DFT results

Tl$_2$PuO$_2$F$_4$ [C2/m, No. 12] by r2SCAN meta-GGA → electron mass parallel to the b-axis 33 m₀
Na$_2$Cr$_2$O$_7$·2H$_2$O [P2$_1$, No. 4] by r2SCAN meta-GGA → electron mass parallel to the b-axis 33 m₀, conduction-band effective mass along a 33 m₀
C$_9$H$_4$CoN$_2$O$_4$ [P2$_1$/c, No. 14] by r2SCAN+rVV10 → CB effective mass m$_e$* at 13° from the a* direction 16 m₀, electron mass parallel to the b-axis 18 m₀
CsKNi(CN)$_4$ [C2/c, No. 15] by r2SCAN meta-GGA → m$_e$* (8° from [100]) 4.7 m₀, conduction-band effective mass at 8° from the normal to the (001) plane 8.1 m₀, electron mass parallel to the b-axis 15 m₀
CsFeUN$_3$ [P2$_1$/m, No. 11] by r2SCAN meta-GGA → electron mass parallel to the b-axis 7.2 m₀, conduction-band effective mass at 15° from the normal to the (001) plane 16 m₀, m$_e$* (15° from [100]) 38 m₀
CeAgTeS [R$\bar{3}$m, No. 166] by r2SCAN+rVV10 → in-plane (ab) electron effective mass 4.6 m₀, electron mass parallel to the c-axis 23 m₀
tetragonal Cr1 Ge1 O6 Ti1 [P4_2nm] by r2SCAN+U → in-plane (ab) electron effective mass 5.4 m₀, electron mass parallel to the c-axis 16 m₀
Sr2GaSiP [P21/m] by r2SCAN+rVV10 → electron mass parallel to the b-axis 0.28 m₀, electron effective mass along an axis tilted 19 degrees from [101] 0.44 m₀, electron effective mass along an axis tilted 5 degrees from [10$\bar{1}$] 1.3 m₀
AgMn(SeO$_4$)$_2$ [C2/m, No. 12] by r2SCAN meta-GGA → electron mass parallel to the b-axis 2.4 m₀, electron effective mass along an axis tilted 2 degrees from [10$\bar{1}$] 2.9 m₀, electron effective mass along an axis tilted 7 degrees from [101] 7.3 m₀
V$_3$O$_4$F$_2$ [Pmn2$_1$, No. 31] by r2SCAN+U → conduction-band effective mass along a 4.3 m₀, electron mass parallel to the c-axis 8.6 m₀, electron mass parallel to the b-axis 10 m₀
Na$_3$TlIn$_2$Br$_6$ [C2/m, No. 12] by r2SCAN+rVV10 → electron effective mass along an axis tilted 19 degrees from [10$\bar{1}$] 0.48 m₀, electron mass parallel to the b-axis 0.62 m₀, electron effective mass along an axis tilted 23 degrees from [101] 0.63 m₀
Li$_6$Ti$_2$O$_7$ [P$\bar{1}$, No. 2] by r2SCAN meta-GGA → electron effective mass m* along a direction tilted 5° from the reciprocal axis b* 1.6 m₀, m$_e$* (5° from [100]) 3.1 m₀, conduction-band effective mass at 3° from the normal to the (001) plane 32 m₀
C$_{14}$H$_{13}$NO$_6$Zn [P$\bar{1}$, No. 2] by r2SCAN+rVV10 → m$_e$* (22° from [100]) 3.5 m₀, effective mass of electrons at an angle of 16° to the crystallographic c axis 11 m₀, electron effective mass m* along a direction tilted 7° from the reciprocal axis b* 19 m₀
K$_3$CeCr$_2$O$_8$ [Cm, No. 8] by r2SCAN+U → conduction-band effective mass along a 2.0 m₀, electron mass parallel to the b-axis 6.5 m₀
YBi$_2$S$_4$Cl [C2/m, No. 12] by r2SCAN+rVV10 → electron mass parallel to the b-axis 0.21 m₀, electron effective mass along an axis tilted 17 degrees from [101] 0.27 m₀, electron effective mass along an axis tilted 8 degrees from [10$\bar{1}$] 0.54 m₀
gallium(III) sulfide [I4$_1$md, No. 109] by r2SCAN+rVV10 → in-plane (ab) electron effective mass 0.49 m₀, electron mass parallel to the c-axis 0.55 m₀
Ac$_2$IF$_5$ [Immm, No. 71] by r2SCAN meta-GGA → electron mass parallel to the c-axis 0.34 m₀, conduction-band effective mass along a 0.40 m₀, electron mass parallel to the b-axis 0.46 m₀
Ba$_2$ThHfO$_6$ [I4/m, No. 87] by r2SCAN meta-GGA → in-plane (ab) electron effective mass 0.96 m₀, electron mass parallel to the c-axis 0.78 m₀
MnTcO4F [C2/m] by r2SCAN+U → electron mass parallel to the b-axis 8.3 m₀, conduction-band effective mass along the [101] axis 12 m₀, electron effective mass along an axis tilted 5 degrees from [10$\bar{1}$] 34 m₀
NaZnCrF$_6$ [P$\bar{3}$1c, No. 163] by r2SCAN+U → in-plane (ab) electron effective mass 24 m₀
Cs2Ti(IO3)6 [R-3] by r2SCAN meta-GGA → in-plane (ab) electron effective mass 6.4 m₀, electron mass parallel to the c-axis 9.8 m₀
CsTl$_2$BS$_3$ [P2$_1$/m, No. 11] by r2SCAN+rVV10 → electron mass parallel to the b-axis 0.28 m₀, electron effective mass along an axis tilted 4 degrees from [101] 1.0 m₀, electron effective mass along an axis tilted 8 degrees from [10$\bar{1}$] 2.5 m₀
SmBi2O4Cl [P4/mmm] by r2SCAN meta-GGA → in-plane (ab) electron effective mass 0.25 m₀, electron mass parallel to the c-axis 0.49 m₀
SbB$_2$O$_4$F [P3$_2$, No. 145] by r2SCAN meta-GGA → in-plane (ab) electron effective mass 3.2 m₀, electron mass parallel to the c-axis 2.1 m₀
C$_{13}$H$_{16}$BNO$_2$ [C2/c, No. 15] by r2SCAN+rVV10 → effective mass of electrons at an angle of 8° to the crystallographic c axis 2.5 m₀, electron mass parallel to the b-axis 3.0 m₀, CB effective mass m$_e$* at 8° from the a* direction 7.4 m₀
Ca$_3$MnCl$_8$ [R$\bar{3}$m, No. 166] by r2SCAN+U+rVV10 → in-plane (ab) electron effective mass 0.84 m₀, electron mass parallel to the c-axis 2.1 m₀
Ba4GaNbO8 [P21/c] by r2SCAN meta-GGA → electron mass parallel to the b-axis 0.65 m₀, conduction-band effective mass along a 12 m₀
C$_{12}$H$_{12}$CoS [C2, No. 5] by r2SCAN+rVV10 → conduction-band effective mass along a 2.6 m₀, electron mass parallel to the b-axis 13 m₀
RbLiYCl5 [C2/c] by r2SCAN+rVV10 → effective mass of electrons at an angle of 3° to the crystallographic c axis 0.74 m₀, CB effective mass m$_e$* at 3° from the a* direction 6.4 m₀, electron mass parallel to the b-axis 26 m₀
C$_9$H$_6$Cl$_4$N$_4$O$_2$ [P$\bar{1}$, No. 2] by r2SCAN+rVV10 → electron effective mass along an axis tilted 5 degrees from [1$\bar{1}$0] 3.9 m₀, electron effective mass along an axis tilted 8 degrees from [110] 5.5 m₀, conduction-band effective mass at 4° from the normal to the (001) plane 15 m₀
C$_3$H$_{12}$Ga$_2$N$_2$Se$_7$ [P2$_1$, No. 4] by r2SCAN+rVV10 → electron mass parallel to the b-axis 1.1 m₀, electron effective mass along an axis tilted 22 degrees from [101] 1.2 m₀, electron effective mass along an axis tilted 17 degrees from [10$\bar{1}$] 27 m₀
MgTi$_{23}$O$_{40}$ [Cm, No. 8] by r2SCAN+U → electron mass parallel to the b-axis 42 m₀